CaNiCoF$_6$ (P4$_2$nm, #102)
functional: r2SCAN+U
abs(C$_Q$) for Ni: 4.20 MHz
frequency of the uppermost Ni NQR line: 2.12 MHz
V$_{zz}$ at the Co nucleus: -9.63 ×10²¹ V/m²
asymmetry parameter of the electric field gradient at Co: 0.17
abs(C$_Q$) for Co: 97.8 MHz
frequency of the uppermost Co NQR line: 20.9 MHz

ScGaSi (Cmcm, #63)
functional: DFT-r2SCAN
abs(C$_Q$) for Ga: 11.8 MHz
frequency of the uppermost Ga NQR line: 6.64 MHz
V$_{zz}$ at the Si nucleus: -3.63 ×10²¹ V/m²
asymmetry parameter of the electric field gradient at Si: 0.88

CaBi$_2$IrO$_8$ (Cmmm, #65)
functional: DFT-r2SCAN
abs(C$_Q$) for Bi: 191 MHz
frequency of the uppermost Bi NQR line: 31.7 MHz

TaNb$_2$Ge (I$\bar{4}$, #82)
functional: DFT-r2SCAN
abs(C$_Q$) for Ge: 31.4 MHz
frequency of the uppermost Ge NQR line: 5.18 MHz